DFT results

Task: estimate the scattering in proportion to the density of states in r2SCAN with spin-orbit coupling result for ferroselite (iron diselenide) (temperature: 600).
Answer: Seebeck coefficient α (no doping, 600 K, 1/τ ∝ DOS) 454 μV/K